compound & space group & method & formation energy [eV atom⁻¹] \\
\hline
Sc3Ru4Ga & P4/mmm & r²SCAN & -0.51 \\
Ti2VGa2 & P4/mbm & r²SCAN & -0.43 \\
La2ZnSn & Fm-3m & r²SCAN & -0.60 \\
Sc10B2Cl15 & P-1 & r²SCAN & -2.04 \\
LaPt2P2 & I4/mmm & r²SCAN & -1.15 \\
TlIrIO6 & P312 & r²SCAN & -0.56 \\
Mg8Zn & I4/mmm & r²SCAN & 0.01 \\
Pd6Au2BP & R-3 & r²SCAN & -0.26 \\
Ta6FeGa & Pm-3 & r²SCAN & -0.07 \\
Y3Mg3IrPt2 & P-62m & r²SCAN & -0.91 \\
Rb3H6TeO6Cl3 & R-3c & r²SCAN & -1.41 \\
LiRu3O8 & P21/c & r²SCAN & -1.23 \\
Zr4CSe5 & C2/m & r²SCAN & -1.44 \\
Cu2AuIn & Pmmn & r²SCAN & -0.08 \\
Fr3KSe2 & P-4m2 & r²SCAN+rVV10 & -1.20 \\
Sr3Zn4Al2 & C2/m & r²SCAN & -0.26 \\